amorphous InGaZnO4 of low density (5.24 g/cm³), O atom (bonded to 1 In, 1 Ga and 1 Zn at 1.82 to 2.05 Å) (the higher in coupling of 2 such), defect-free, quenched sample 5
functional: r2SCAN with semicore states
remark: such values missed their lab check; a learned potential made the glass
¹⁷O C_Q: 5.49 MHz